Simulation summary

We ran HSE06 on near-interface O vacancy in Si$_{4}$O$_{5}$N$_{2}$/Si(001) (0.3 Å into the amorphous Si4O5N2 from interface 1, total charge 0, reaction: Si-Si + NH3 → Si-NH2 + H-Si) (remark: one path at one site in one model; an end point may not be fully relaxed; not checked against measurements) and found that its E$_{FS}$ relative to neutral site + NH$_{3}$(g) is -0.72 eV.

When a regular In-O bond near the interface of amorphous Al2O3 on amorphous InGaZnO4 (2.0 Å into the amorphous InGaZnO4 from interface 1, total charge 0, reaction: In-O + NH3 → In-NH2 + H-O) is calculated with r²SCAN+rVV10 (remark: one path at one site in one model; the bonds that change differ from those named; an end point may not be fully relaxed; the path dips below its end; not checked against measurements), the E$_{FS}$ relative to neutral site + NH$_{3}$(g) is 0.04 eV.